Compound & Space group & Functional & Mean distance from Cl to its 16 nearest neighbours [Å] \\
\hline
LaCN$_2$Cl & P2$_1$/m, no. 11 & r²SCAN & 3.265 \\